- Se on S's site in free-standing monolayer SnS (puckered): HSE06 (remark: not checked against measurements) formation energy when neutral (from solid Se and α-S) 0.06 eV
- amorphous In-Ga-Zn-O (In:Ga:Zn = 2:1:1), O atom (bonded to 1 In and 2 Ga at 1.81 to 2.20 Å), defect-free, melt-quenched sample 8: LAK on r2SCAN geometries (remark: such values missed their lab check; a learned potential made the glass) quadrupole coupling C_Q of ¹⁷O -4.37 MHz
- O_ad on acac/Rh(211) with an acac areal density of 1.7 nm⁻², 1.78 nm² cell, acac: acetylacetonate: RPBE//rev-vdW-DF2 (remark: the same calculation in rev-vdW-DF2 missed its lab check on clean surfaces; the clean surface's cell may differ in width) change in adsorption energy from the clean surface (positive if weaker) -0.01 eV
- bare Cu(111), reaction NMe2* → NMe* + CH3* (ligand's decomposition on a metal; following HNMe2 → NMe2* + H), 0.88 nm² cell: transition-state theory on r2SCAN+rVV10 (remark: not checked against measurements) log10 of the rate constant of crossing the barrier in s⁻¹ (100 °C) -9.8, log10 of the rate constant of crossing the barrier in s⁻¹ (200 °C) -4.9, log10 of the rate constant of crossing the barrier in s⁻¹ (300 °C) -1.7, log10 of the rate constant of crossing the barrier in s⁻¹ (400 °C) 0.5